Computed values

NaHSe (sodium hydrogen selenide) in No. 129, lattice parameters set to NaHS values / HSE06+D3 / median energy of the optical transitions 7.856 eV
Cu2SO3 in No. 14, -0.8% isotropic strain within the (010) plane / PBEsol / median energy of the optical transitions 5.308 eV / energy relative to the unstrained cell 0.718 meV/atom / mean in-plane stress, positive in tension -0.956 GPa
Sr2ZnPSb in No. 36, P = 4 GPa / EV93 / median energy of the optical transitions 3.310 eV
CClN in No. 107, P = 2 GPa / HSE06+BSE / median energy of the optical transitions 8.771 eV
YbFCl in P4/nmm, at 12 GPa / HSE06+BSE / median energy of the optical transitions 10.54 eV
cubic perovskite barium titanate / r2SCAN / median energy of the optical transitions 6.281 eV
In2F3 in No. 12 / G0W0+BSE / median energy of the optical transitions 5.166 eV
MgTiSi2O7 in No. 5 / SCAN+rVV10 / median energy of the optical transitions 9.532 eV